Calculated properties

formula  symmetry  case  method  remark  result
Ti2NbGe2 (titanium niobium germanide)  P4/mbm  -  DFT-LDA  -  density of states N(E) averaged over approximately E_F ± 0.2 eV 0.525 states/eV per atom
GeSeTe  -  two-dimensional (2D) nanosheet, +0.5% biaxial strain in its plane  HSE  -  density of states N(E) averaged over approximately E_F ± 0.2 eV 0.319 states/eV per atom; elastic strain energy 0.003 meV/atom; mean in-plane 2D stress (positive = tensile) 0.129 N/m
CaZnBiSb (calcium zinc bismuth antimonide)  I4/mmm  +1% biaxial strain in the (100) plane, other dimensions held  HSE  -  density of states N(E) averaged over approximately E_F ± 0.2 eV 0.123 states/eV per atom; elastic strain energy 1.514 meV/atom; average of the two in-plane principal stresses (tension taken as positive) 0.837 GPa
WNb2Ge2Si4  C2/m  +1% uniaxial strain along [001]  GGA-PBEsol  -  density of states N(E) averaged over approximately E_F ± 0.2 eV 0.273 states/eV per atom; elastic strain energy 1.639 meV/atom; longitudinal stress in uniaxial tension (+) or compression (−) 3.590 GPa
Ti3V2Hf3  Immm  at 4 GPa  r²SCAN  -  density of states N(E) averaged over approximately E_F ± 0.2 eV 1.736 states/eV per atom
Ga4InN4Sb  Cm  -  GAM  doubtful  density of states N(E) averaged over approximately E_F ± 0.2 eV 0.164 states/eV per atom
W2Si3C5  Imm2  +3% uniaxial strain along [010]  GGA-PBEsol  doubtful: the cells may differ in a second way, such as a distortion that only some of them made, so their differences needn't come from the stated change  density of states N(E) averaged over approximately E_F ± 0.2 eV 0.615 states/eV per atom; elastic strain energy 12.36 meV/atom; longitudinal stress in uniaxial tension (+) or compression (−) 1.612 GPa
NbMoB  Cmcm  -  BLYP  -  density of states N(E) averaged over approximately E_F ± 0.2 eV 0.425 states/eV per atom
intermetallic VRu3  P63/mmc  -  revTPSS  -  density of states N(E) averaged over approximately E_F ± 0.2 eV 1.365 states/eV per atom
intermetallic Fe2PtPdNi4  P4/mmm  -  HSE  -  density of states N(E) averaged over approximately E_F ± 0.2 eV 0.259 states/eV per atom; spin polarization around the Fermi energy -49.51 %; maximum spin magnetic moment on a single atom 3.615 μB
Mg2PtGaO6 (magnesium platinum gallium oxide)  R3  -  r²SCAN  -  density of states N(E) averaged over approximately E_F ± 0.2 eV 0.506 states/eV per atom
Sb2SiZr6  P-62m  -  r²SCAN  -  density of states N(E) averaged over approximately E_F ± 0.2 eV 0.371 states/eV per atom; VRH shear modulus G 66.02 GPa; Young's modulus E in the Hill approximation 167.8 GPa; second-order elastic constant C11 213.0 GPa; second-order elastic constant C12 92.38 GPa; second-order elastic constant C13 74.86 GPa
intermetallic Sc3CoAg2  P4/mmm  +0.75% biaxial strain in the (001) plane  GGA-PBEsol  -  density of states N(E) averaged over approximately E_F ± 0.2 eV 0.845 states/eV per atom; spin polarization around the Fermi energy -1.20 %; maximum spin magnetic moment on a single atom 0.675 μB; MAE per atom (> 0 for easy axis) 0.010 meV/atom; magnetocrystalline anisotropy constant K (K > 0 for an easy axis) 0.087 MJ/m³; μ_orb of the most magnetic element 0.041 μB
Se3Te3TiZr2  P3m1  at 4.5 GPa  DFT-LDA  -  density of states N(E) averaged over approximately E_F ± 0.2 eV 0.339 states/eV per atom
MgZnSSe  P2/m  -  vdW-DF3-opt1  -  density of states N(E) averaged over approximately E_F ± 0.2 eV 0.202 states/eV per atom
intermetallic WNb5Al2  P-4m2  on the lattice of WMo5Al2  HSEsol  -  density of states N(E) averaged over approximately E_F ± 0.2 eV 0.883 states/eV per atom